With r2SCAN meta-GGA, we obtain for Y5FeSb3 (P63/mcm) an atomic volume of 25.5 Å³/atom. Calculations on gypsum (CaSO₄·2H₂O) with DD-r2SCANH yield a theoretical E_g of 10.56 eV.